Simulation summary

compound, space group, system, method, surface energy [J/m²]
ilmenite-type NaNbO₃, R3̄, (101̄7) surface plane, r²SCAN+rVV10, 0.7
Lu3Sb2Se, P-3m1, (10-13) surface, r2SCAN, 0.7
Mg₃Se₂S, P3̄m1, (011̄3) surface plane, r2SCAN, 0.6
Zr2CuSi4, Cmcm, (021) surface, r²SCAN+rVV10, 2.0
Ga2AlN3, Cmc21, (010) surface, r²SCAN+rVV10, 2.3
MnGe, P213, (110) surface, r2SCAN, 0.9
yttrium aluminum sulfide (Y₃AlS₆), Cmc2₁, (110) surface plane, r2SCAN, 0.6
hafnium tantalum carbide (HfTa₃C₄), Cmmm, (010) surface plane, r2SCAN, 1.7
BeSiAsP, I2₁2₁2₁, (012) surface plane, r2SCAN, 1.1
Ag2GeSeS2, Cc, (010) surface, r2SCAN, 0.3
ordered AgAlTe₀.₅S₁.₅, C2, (101) surface plane, r2SCAN, 0.5
Sr₃(AsO₄)₂, R3̄m, (112̄0) surface plane, r2SCAN, 0.8
ZnSiBi₂, P4̄m2, (001) surface plane, r²SCAN+rVV10, 0.4
Ga₂GeSe, I4̄2d, (110) surface plane, r2SCAN, 0.6
SrBiO₂Cl, Cmcm, (010) surface plane, r²SCAN+rVV10, 0.5
yttrium scandium sulfide (Y₃ScS₆), P2₁/m, (102̄) surface plane, r²SCAN+rVV10, 0.9
BaBi3Fe3TiO12, R3, (10-11) surface, r²SCAN+U, 1.0
palladium lead antimonide (Pd₃Pb₂Sb), P6₃/mmc, (101̄0) surface plane, r²SCAN+rVV10, 1.0
NiSO₄, Cmcm, (011) surface plane, r²SCAN+U, 0.7
ziesite (Cu₂V₂O₇), -, (111̄) surface plane, r2SCAN, 0.6
NaBaB12, Fm-3m, (211) surface, r2SCAN, 2.0
ordered AgInTe₀.₅S₁.₅, C2, (201̄) surface plane, r2SCAN, 0.3
MnCoP, Pnma, (100) surface, r2SCAN, 2.0
Sr2InGe, P21/m, (10-1) surface, r²SCAN+rVV10, 0.5
GeSe₂, P3̄m1, (0001) surface plane, r²SCAN+rVV10, 0.2
Bi₄As₂Se₃, P3̄m1, (0001) surface plane, r2SCAN, 0.0
tin iridium telluride (SnIrTe), P2₁/c, (001) surface plane, r2SCAN, 0.9
D019 Ti₃In, P6₃/mmc, (101̄0) surface plane, r2SCAN, 1.8
Al₂TeSe₄, I4/m, (101) surface plane, r²SCAN+rVV10, 0.5
Sr-Mg-Au compound SrMg₂Au₄, I4/mmm, (211) surface plane, r2SCAN, 0.8
ordered HgSe₀.₅S₀.₅, P4̄m2, (112) surface plane, r2SCAN, 0.2
chalcopyrite BeSnAs₂, I4̄2d, (101) surface plane, r²SCAN+rVV10, 1.0